DFT results

## AlSe (space group Pnnm)
evGW0@PBEsol results
theoretical E_g^dir: 2.555 eV

## GeSnS2Se2 (space group Cm)
HISS results
theoretical E_g^dir: 1.551 eV